Calculated properties

pair of bare Pt(111) and, as its reference, amorphous HfO2 with 6.7 OH/nm², initial uptake of tetrakis(dimethylamido)hafnium after the inhibitor 3-hexyne (100 Pa; a full layer wherever it stays), precursor supplied at 10 Pa by transition-state theory on optB88-vdW//r²SCAN+rVV10 (no better than guessing on published processes) (remark: r2SCAN+rVV10 missed its lab check on sticking probabilities; first steps on ideal surfaces, not a film's selectivity; one patch of a glass that a learned potential made; this approach missed its lab check on selectivity; uptake on Pt(111) is rough) -> orders of magnitude by which uptake on Pt(111) is faster than on HfO2 at 150 °C -15.8, orders of magnitude by which uptake on Pt(111) is faster than on HfO2 at 250 °C -14.7, orders of magnitude by which uptake on Pt(111) is faster than on HfO2 at 350 °C -13.9